DFT results

crystal & symmetry & functional & remark & result \\
\hline
NbV2C & Cmcm & r²SCAN & metallic, and in good metals electrons carry most of the heat & κ$_e$ (Wiedemann–Franz, 300 K) 45 W m⁻¹ K⁻¹; bulk/shear modulus ratio 1.68; compressional wave velocity 7.97 km/s; transverse sound velocity 4.59 km/s; Debye sound velocity v$_D$ 5.10 km/s; characteristic Debye temperature Θ 666 K; theoretical minimum κ$_L$ 1.8 W m⁻¹ K⁻¹ \\
orthorhombic CaCoB$_4$ & Pbam & r²SCAN & - & cell volume per atom 9.3 A^3/atom \\